DFT results

TiO2 in the rutile structure with Sc on 2 of the Ti sites and 1 O site left vacant in 8 formula units, lowest arrangement found, (101) film clamped to the lattice of IrO2, space group P1 by DFT (PBEsol) (remark: not checked against measurements) → ΔE_strain relative to the unstrained structure 38.2 meV per formula unit, mean in-plane stress (positive for tension) -7.4 GPa, basal-parameter misfit strain imposed on the film plane (+ tensile, − compressive) -3.75 %, in-plane strain imposed via lattice parameter c (positive = tensile) 3.66 %
anatase polymorph of TiO2, (001) film at +2% biaxial strain, space group I41/amd by DFT (LDA) (remark: not checked against measurements) → ΔE_strain relative to the unstrained structure 25.6 meV per formula unit, mean in-plane stress (positive for tension) 6.2 GPa
TiO2 in the rutile structure with Al on 2 of the Ti sites and 1 O site left vacant in 8 formula units, lowest arrangement found, (110) film clamped to the lattice of RuO2, space group Cm by DFT (LDA) (remark: not checked against measurements) → ΔE_strain relative to the unstrained structure 70.3 meV per formula unit, mean in-plane stress (positive for tension) 7.0 GPa, basal-parameter misfit strain imposed on the film plane (+ tensile, − compressive) -1.63 %, in-plane strain imposed via lattice parameter c (positive = tensile) 5.13 %
rutile cell of 8 TiO2 formula units in which tin replaces 1 of the titanium atoms, (001) film at 0% biaxial strain, space group C2/m by DFT (PBEsol) (remark: not checked against measurements) → ΔE_strain relative to the unstrained structure 0.0 meV per formula unit, mean in-plane stress (positive for tension) 0.0 GPa
Ruddlesden-Popper Sr3Ti2O7, (001) film at -3% biaxial strain, space group Ccce by r2SCAN+rVV10 (remark: not checked against measurements) → ΔE_strain relative to the unstrained structure 282.4 meV per formula unit, mean in-plane stress (positive for tension) -9.3 GPa